Computed values

Within scalar-relativistic r²SCAN, a neutral Ga atom interacting with a neutral Sr atom in vacuum (minimum-energy electronic state among those found) is found to have an energy of the next electron configuration found above the lowest (1.3 Å apart) of 0.65 eV, an energy of the next electron configuration found above the lowest (1.4 Å apart) of 0.54 eV, an energy of the next electron configuration found above the lowest (1.5 Å apart) of 0.41 eV, an energy of the next electron configuration found above the lowest (1.6 Å apart) of 0.26 eV, an energy of the next electron configuration found above the lowest (1.8 Å apart) of 0.09 eV and an energy of the next electron configuration found above the lowest (2 Å apart) of 0.48 eV.
Within rev-vdW-DF2//r²SCAN+rVV10, the etch step (*Si)2CCl2 + HCl(g) → (*Si)CHCl2 + *SiCl (HCl breaking the C-Si back bond; once the site has reacted with 1 Cl2; C in place of the reacting Si atom) on dimerized Si(100)-(2×1) with one terminal Si-Cl bond per dimer atom (simulation box with 1.18 nm² in-plane area) (remark: r2SCAN+rVV10 missed its lab check on barriers; a lower path may exist; includes the strain of a crowded layer) is found to have an activation barrier (from the adsorbed state) of 2.04 eV, a transition-state energy (relative to the separated reactants) of 1.89 eV, a reverse barrier of 2.33 eV and an overall barrier (largest rise from any state to a later one) of 2.04 eV.
Within B2GP-PLYP-D3(BJ)//ωB97X-D3(BJ), gaseous TiF2Cl (name: chlorodifluorotitanium) is found to have a vertical ionization energy of 9.46 eV.
TiI4 adsorbed on amorphous Al2O3 with 7.2 OH per nm² (coverage 0.90 per nm², intact) was studied in HSE06-D3//r²SCAN+rVV10 (remark: not checked against measurements; partly dissociated, with a bond stretched by over 18%; one small patch, and a learned potential made the glass; the surface is metastable, as it has a lower form; a bond of the surface opens), where its adsorption energy (negative if bound) equals -2.22 eV.
Within rev-vdW-DF2, a coherent epitaxial V film on Os(0001) (remark: the same calculation in r2SCAN+rVV10 missed its lab check on wetting; the program warned about an electronic state) is found to have a binding energy per atom of the first monolayer against free atoms (positive if bound) of 5.61 eV.
Within PBE0-D3(BJ), gaseous SnMe3(nPr) is found to have a shortest Sn-C distance (centre to ligand) of 2.151 Å, a longest Sn-C distance (centre to ligand) of 2.164 Å, an intrinsic atomic orbital charge on the central Sn of 1.16 e and a Bader charge on the central Sn of 1.59 e.
Within r²SCAN on HSE06 geometries, an antimony-for-nitrogen substitution in GaN (charge +1, spin 1/2, about C1 symmetry, nucleus: Ga with 4 N at 1.92 to 1.96 Å, 5.01 Å from the atom with the most spin) is found to have a quadrupole coupling eQVzz/h of ⁶⁹Ga of -11.4 MHz and a net spin on the atom (in its Voronoi cell) of 0.007 electrons.
Within a collision-limit estimate on ωB97M-V//PBE0-D3(BJ), the gas-phase reaction MoCl5(NCMe) → MoCl5 + MeCN (NCMe: acetonitrile) (remark: not checked against measurements; at the collision or kT/h limit) is found to have a log10 of an upper bound on the high-pressure rate constant in s⁻¹ (400 °C) of 13.1.
An O atom (neighbours Zn at 2.04 Å (which has 4 O), In at 2.08 Å (5 O), Zn at 2.09 Å (4 O), In at 2.11 Å (5 O); 2.75 Å from the defect) at an O vacancy (charge 0; the missing O was bonded to 2 In and 1 Zn; nearest metals Zn at 1.7 Å, In at 1.8 Å, In at 2.2 Å, Zn at 2.7 Å and Zn at 3.1 Å) in InGaZnO₄ in the amorphous phase was studied in HSE06 ΔSCF on r²SCAN geometries (remark: not checked against measurements; a learned potential made the glass), where its core-level O 1s binding-energy shift (relative to its element's mean in the defect-free film) equals -0.39 eV.
the gas-phase dissociative ionization e⁻ + SnH3(SiH3) → SnH2(SiH3) + H⁺ + 2 e⁻ was studied in CCSD(T)//ωB97X-D3(BJ) (remark: not checked against measurements), where its thermochemical threshold energy at 0 K equals 16.75 eV.
rutile TiO2 with 1 Sn for Ti in 8 formula units ((001) film at -2% biaxial strain, space group Immm) was studied in HSE06 on r²SCAN+rVV10 geometries (remark: not checked against measurements; functionals give different space groups), where its computed band gap equals 3.58 eV.
Within rev-vdW-DF2, the reaction C2H5* + O* → C2H4* + OH* on Mo(110) (remark: not checked against measurements) is found to have a reaction energy (each species adsorbed separately) of 0.57 eV.